Computed values

When Cl substituting for F in Cs3TeO3F3 (space group R3) (1 in 9) is calculated with r2SCAN+D3(BJ), the ΔE_sub is 2.02 eV.